Computed values

Calculations on As1 Mg4 N1 Sb1 (space group Cmcm, No. 63) with vdW-DF3-opt2 (remark: doubtful: it includes the strain energy of another functional's geometry) yield an energy of mixing from Mg4Sb2N and Mg4As2N in the I4/mmm structure of 15.83 meV/atom.